YAgHfS4 in Imma was studied in PBEsol, where its enthalpy of formation equals -1.48 eV/atom. Within SevenNet-l3i5 (machine-learned potential), W3Cr in Fm-3m is found to have an aggregate compressional wave velocity VP of 4.874 km/s, a shear sound speed (polycrystalline) of 1.938 km/s and a Debye temperature derived from elastic moduli of 265.0 K. Ti3NbN4 in I4/mmm was studied in PBEsol, where its lowest Γ-point phonon frequency excluding acoustic modes (imaginary reported as negative) equals 201.6 cm-1. Pt8NiPd in P4/m (+0.8% biaxial strain in the (001) plane) was studied in HSEsol (remark: doubtful), where its cell volume per atom equals 14.7 Å³ per atom. Within BEEF-vdW, lead scandium niobate (Pb2ScNbO6) in P4/mmm is found to have an enthalpy of formation of -2.34 eV/atom. RuB in P-6m2 (+2% biaxial strain in the (10-10) plane) was studied in PET-OMAD-S (machine-learned potential), where its cell volume per atom equals 10.1 Å³ per atom. Within LDA, PdGa2S4 in C2/m is found to have an electronic density of states near the Fermi level (within about 0.2 eV) of 0.479 states/eV per atom. Within PBEsol, PdPt3Te4 in C2/m is found to have a cell volume per atom of 21.3 Å³ per atom.